Crystal & System & Functional & Remark & Result \\
\hline
a free-standing (101) film of 8 cation layers cut from polar orthorhombic (Pca21) Hf0.5Zr0.5O2 & polar axis c, Hf and Zr in alternate planes, with 1 × (O replaced by N on the positive face and H⁺ added on the negative face) per 37 Å² cell & r2SCAN+rVV10 & not checked against measurements & mean cation q$_{Bader}$ (cation layer 1 from the +P face) 2.53 e; mean cation q$_{Bader}$ (cation layer 2 from the +P face) 2.60 e; mean cation q$_{Bader}$ (cation layer 3 from the +P face) 2.66 e; mean cation q$_{Bader}$ (cation layer 4 from the +P face) 2.67 e; mean cation q$_{Bader}$ (cation layer 5 from the +P face) 2.67 e; mean cation q$_{Bader}$ (cation layer 6 from the +P face) 2.67 e \\
substrate-free HfO$_2$ film with a thickness of 6 cation layers, cut parallel to the (001) plane of the polar Pca21 crystal & polar axis [001], 1 HF added to each side of the 26 Å² surface cell, positive and negative refer to the as-cut polarization & r2SCAN+rVV10 & not checked against measurements; the film left that phase as it relaxed, and what it became depends on the search & mean cation q$_{Bader}$ (cation layer 1 from the +P face) 2.64 e; mean cation q$_{Bader}$ (cation layer 2 from the +P face) 2.65 e; mean cation q$_{Bader}$ (cation layer 3 from the +P face) 2.65 e; mean cation q$_{Bader}$ (cation layer 4 from the +P face) 2.65 e; mean cation q$_{Bader}$ (cation layer 5 from the +P face) 2.65 e; mean cation q$_{Bader}$ (cation layer 6 from the +P face) 2.65 e \\
free-standing ZrO$_2$ slab (parent phase: monoclinic P21/c, orientation: (100), cation layers: 6) & ε$_∥$ = -1.5% (biaxial), no surface passivation & r2SCAN+rVV10 & not checked against measurements & average Bader charge on the cations of cation plane 1, counting inwards from the surface (mean of the two sides) 2.58 e; average Bader charge on the cations of cation plane 2, counting inwards from the surface (mean of the two sides) 2.66 e; average Bader charge on the cations of cation plane 3, counting inwards from the surface (mean of the two sides) 2.67 e \\